{"formula": "tetragonal MgHgCrF6", "sg": "P4_2nm", "xc": "DFT-r2SCAN", "calculated k-mesh bandgap (can be wider than the actual bandgap, values under 0.1 eV given as 0) [eV]": 0.00}
{"formula": "CoTeO2F2", "sg": "C2/c", "xc": "PBE+U", "calculated k-mesh bandgap (can be wider than the actual bandgap, values under 0.1 eV given as 0) [eV]": 2.18}
{"formula": "monoclinic In2SnV3O8", "sg": "Cc", "xc": "PBE+U", "calculated k-mesh bandgap (can be wider than the actual bandgap, values under 0.1 eV given as 0) [eV]": 0.00}
{"formula": "tetragonal K2Ni5Sn3", "sg": "I4/mmm", "xc": "DFT-PBE", "calculated k-mesh bandgap (can be wider than the actual bandgap, values under 0.1 eV given as 0) [eV]": 0.00}
{"formula": "tetragonal Ni4Ge8Si", "sg": "I4_1/a", "xc": "DFT-PBE", "calculated k-mesh bandgap (can be wider than the actual bandgap, values under 0.1 eV given as 0) [eV]": 0.00}
{"formula": "orthorhombic LiAgNi2F6", "sg": "Cmcm", "xc": "DFT-r2SCAN", "calculated k-mesh bandgap (can be wider than the actual bandgap, values under 0.1 eV given as 0) [eV]": 2.65}
{"formula": "monoclinic LiVMo2O8", "sg": "C2/c", "xc": "PBE+U", "calculated k-mesh bandgap (can be wider than the actual bandgap, values under 0.1 eV given as 0) [eV]": 1.64}
{"formula": "SrLa2NiO5", "sg": "I4/mcm", "xc": "DFT-r2SCAN", "calculated k-mesh bandgap (can be wider than the actual bandgap, values under 0.1 eV given as 0) [eV]": 1.14}
{"formula": "SrMnGaF7", "sg": "C2", "xc": "DFT-r2SCAN", "calculated k-mesh bandgap (can be wider than the actual bandgap, values under 0.1 eV given as 0) [eV]": 2.90}
{"formula": "orthorhombic Li2MnTa2O7", "sg": "Cmcm", "xc": "DFT-r2SCAN", "calculated k-mesh bandgap (can be wider than the actual bandgap, values under 0.1 eV given as 0) [eV]": 2.52}
{"formula": "LiMn8O13", "sg": "R-3", "xc": "PBE+U", "calculated k-mesh bandgap (can be wider than the actual bandgap, values under 0.1 eV given as 0) [eV]": 0.00}
{"formula": "triclinic Rb4Mn3O6", "sg": "P-1", "xc": "PBE+U", "calculated k-mesh bandgap (can be wider than the actual bandgap, values under 0.1 eV given as 0) [eV]": 0.29}
{"formula": "orthorhombic Ho2TbCr2Ge2", "sg": "Pbcm", "xc": "DFT-PBE", "remark": "4f levels left out", "calculated k-mesh bandgap (can be wider than the actual bandgap, values under 0.1 eV given as 0) [eV]": 0.00}
{"formula": "tetragonal NdCr4C4", "sg": "P4_2/nmc", "xc": "DFT-PBE", "remark": "4f levels left out", "calculated k-mesh bandgap (can be wider than the actual bandgap, values under 0.1 eV given as 0) [eV]": 0.00}
{"formula": "rhombohedral Ca2NiB6O12", "sg": "R-3", "xc": "DFT-r2SCAN", "calculated k-mesh bandgap (can be wider than the actual bandgap, values under 0.1 eV given as 0) [eV]": 3.30}
{"formula": "triclinic AgCoZr2F11", "sg": "P-1", "xc": "DFT-r2SCAN", "calculated k-mesh bandgap (can be wider than the actual bandgap, values under 0.1 eV given as 0) [eV]": 1.94}
{"formula": "orthorhombic Pr11Cr4In9", "sg": "Cmmm", "xc": "DFT-PBE", "remark": "4f levels left out", "calculated k-mesh bandgap (can be wider than the actual bandgap, values under 0.1 eV given as 0) [eV]": 0.00}
{"formula": "tetragonal PbFeCr4O8", "sg": "I-4m2", "xc": "PBE+U", "calculated k-mesh bandgap (can be wider than the actual bandgap, values under 0.1 eV given as 0) [eV]": 1.54}
{"formula": "Sc2VCrC4", "sg": "Pmmn", "xc": "DFT-PBE", "calculated k-mesh bandgap (can be wider than the actual bandgap, values under 0.1 eV given as 0) [eV]": 0.00}
{"formula": "SrFeInF7", "sg": "C2/c", "xc": "PBE+U", "calculated k-mesh bandgap (can be wider than the actual bandgap, values under 0.1 eV given as 0) [eV]": 2.34}
{"formula": "orthorhombic Na2CoMnF7", "sg": "Imma", "xc": "PBE+U", "calculated k-mesh bandgap (can be wider than the actual bandgap, values under 0.1 eV given as 0) [eV]": 0.82}
{"formula": "tetragonal GdFe4Ga8", "sg": "I4/mmm", "xc": "PBE+U", "calculated k-mesh bandgap (can be wider than the actual bandgap, values under 0.1 eV given as 0) [eV]": 0.00}
{"formula": "tetragonal RbMn4F13", "sg": "I-4", "xc": "PBE+U", "calculated k-mesh bandgap (can be wider than the actual bandgap, values under 0.1 eV given as 0) [eV]": 2.04}
{"formula": "orthorhombic RbDyCoTe3", "sg": "Cmcm", "xc": "DFT-PBE", "remark": "4f levels left out", "calculated k-mesh bandgap (can be wider than the actual bandgap, values under 0.1 eV given as 0) [eV]": 0.00}